DFT results

Hf2MoTl [Cmmm] by LAK -> electronic density of states near the Fermi level (within about 0.4 eV) 0.476 states/eV per atom